According to DFT (PBEsol), BFe2 in #140 (-1.2% biaxial strain in the (001) plane) has an ε⊥ (normal to the (001) plane) of 0.794 %.
According to r2SCAN meta-GGA, Bi3Hg4K in #123 (-1.5% biaxial strain in the (001) plane) has an ε⊥ (normal to the (001) plane) of 2.512 %.
According to r2SCAN meta-GGA, Ga4AlAs5 in I-4 (+1% biaxial strain in the (001) plane) has an ε⊥ (normal to the (001) plane) of -0.880 %.
At the r2SCAN meta-GGA level, MoN4Zr4 in #87 (-1.5% biaxial strain in the (001) plane) shows an ε⊥ (normal to the (001) plane) of 0.557 %.
At the HSE06 hybrid DFT level, ordered Mg0.5Cd0.25Hg0.25Te in #82 (-3% biaxial strain in the (001) plane) shows an ε⊥ (normal to the (001) plane) of 3.781 %.
At the r2SCAN meta-GGA level, TiCo2Sn in P4/mmm (+1% biaxial strain in the (001) plane) shows an ε⊥ (normal to the (001) plane) of -0.724 %.
According to r2SCAN meta-GGA, FeSi5 in I4/mcm (-2% biaxial strain in the (001) plane) has an ε⊥ (normal to the (001) plane) of 0.832 %.
At the DFT (PBEsol) level, Fe5Si7 in #107 (-1% biaxial strain in the (001) plane) shows an ε⊥ (normal to the (001) plane) of 1.249 %.
According to r²SCAN+rVV10, CdGeMg2S4 in #8 (+3% biaxial strain in the (001) plane) has an ε⊥ (normal to the (001) plane) of -1.605 %.
At the r2SCAN meta-GGA level, Cu2O2Sr in #141 (-1% biaxial strain in the (001) plane) shows an ε⊥ (normal to the (001) plane) of 0.724 %.
According to DFT (PBEsol), Rh6CuNiAl4 in I4/mmm (+2.4% biaxial strain in the (001) plane) has an ε⊥ (normal to the (001) plane) of -2.305 %.
At the r²SCAN+D3(BJ) level, Te2Zr3 in #139 (-3% biaxial strain in the (001) plane) shows an ε⊥ (normal to the (001) plane) of 2.135 %.